Calculated properties

formula  symmetry  system  method  near-Fermi-level density of states (DOS, window half-width ≈ 0.2 eV) [states/eV per atom]
V8Pt(101) surface  No. 139  5.7 Å film  HSE06 hybrid DFT  0.739
LaNiSi2(11-20) surface  No. 166  7.8 Å film  HSE06 hybrid DFT  0.257